Within r2SCAN+rVV10, ruthenium diffusing through bulk copper (remark: the same calculation in r2SCAN missed its lab check) is found to have an energy of the substitutional Ru above the most stable state of Ru there of 0.00 eV and an energy of the pair of substitutional Ru and a vacancy on Cu sites above the most stable state of Ru there of 1.23 eV.